Calculated properties

cobalt(II) iodide (P-4m2) was studied in r²SCAN+rVV10, where its average volume per atom equals 34.6 Å3/atom.